Calculated properties

a single Cu adatom at an A-type step on Cu(111) with 50% Ti in the edge row, at every other site was studied in transition-state theory on PBEsol (remark: the same calculation in r2SCAN+rVV10 missed its lab check on barriers; the added element's arrangement is assumed), where its rate per path of hopping along the step's foot (25 °C) equals 230000 s⁻¹, its rate per path of hopping along the step's foot (100 °C) equals 6.4e+06 s⁻¹, its rate per path of hopping along the step's foot (250 °C) equals 2.8e+08 s⁻¹ and its rate per path of hopping along the step's foot (400 °C) equals 2.3e+09 s⁻¹.